We ran r²SCAN on Sr2NiPt3Sb4 in P-4m2, no. 115 and found that its per-atom electron population of the occupied Ni(3d) states is 9.0, its occupied Ni 3d band center relative to the Fermi level is -1.41 eV, its per-atom electron population of the occupied Pt(5d) states is 9.2, its occupied Pt 5d band center relative to the Fermi level is -3.67 eV, its per-atom electron population of the occupied Sb(5s) states is 1.7 and its occupied Sb 5s band center relative to the Fermi level is -9.91 eV.
When Cs4PbO4 in P21/c, no. 14 is calculated with r²SCAN+rVV10 shifted to the HSE06 gap, the index of refraction along b at a wavelength of 589 nm is 1.91, the refractive index n at 22° from [100] (λ = 589 nm) is 1.92 and the refractive index at 589 nm at 44° to the c axis is 1.93.
When Cs2SnAsH in P21/m, no. 11 is calculated with r²SCAN+rVV10, the shortest Sn–H distance is 1.84 Å, the shortest Sn–As distance is 2.71 Å and the shortest Cs–H distance is 2.87 Å.
We ran r²SCAN on CrFe2Zn in Cmm2, no. 35 and found that its V/N is 12.0 Å³/atom.
We ran r²SCAN on BaBi7Ti6O24 in P1, no. 1 and found that its m*_DOS (electrons) is 1.9 mₑ, its CB effective density of states at 300 K is 6.6e+19 cm⁻³, its energy offset of the next same-spin conduction band is 2.44 eV, its exchange splitting between the conduction band minima of the two spin channels is 2.44 eV, its hole effective mass mh* is 4.4 mₑ and its mdh* is 2.3 mₑ.
We ran r²SCAN on CuAuIn2 in Amm2, no. 38 and found that its electronic DOS at the Fermi energy is 0.31 per eV per atom.
When Na2MnFeF7 in Imma, no. 74 is calculated with r²SCAN+U, the m*_DOS (electrons) is 20 mₑ, the CB effective density of states at 300 K is 2.2e+21 cm⁻³, the energy offset of the next same-spin conduction band is 0.00 eV, the exchange splitting between the conduction band minima of the two spin channels is 2.36 eV, the hole effective mass mh* is 4.0 mₑ and the mdh* is 4.5 mₑ.
When Ti3MnIr2 in P4/mmm is calculated with r²SCAN, the PDOS(EF) of titanium 3d orbitals per eV per atom of Ti is 0.75, the PDOS(EF) of manganese 3d orbitals per eV per atom of Mn is 0.21 and the PDOS(EF) of iridium 5d orbitals per eV per atom of Ir is 0.85.
We ran r²SCAN on SrVSbO6 in P-31c, no. 163 and found that its per-atom electron population of the occupied V(3d) states is 2.8, its mean energy of the filled vanadium 3d states measured from the valence band edge is -3.05 eV, its per-atom electron population of the occupied Sb(5s) states is 0.7, its mean energy of the filled antimony 5s states measured from the valence band edge is -7.06 eV, its per-atom electron population of the occupied Sb(5p) states is 1.0 and its mean energy of the filled antimony 5p states measured from the valence band edge is -4.04 eV.
We ran r²SCAN on La3Mg2Au3Al in Amm2, no. 38 and found that its average La Bader charge is 1.42 e, its average Mg Bader charge is 1.31 e, its average Au Bader charge is -2.43 e and its average Al Bader charge is 0.41 e.
When PtBr2 in P21/c is calculated with r²SCAN+rVV10, the computed smallest direct band-gap energy Eg,dir is 1.69 eV and the bandgap calculated with spin–orbit coupling (SOC) is 1.48 eV.
When Sr2ZrSnO6 in P21/c, no. 14 is calculated with r²SCAN, the bulk elastic modulus is 163 GPa.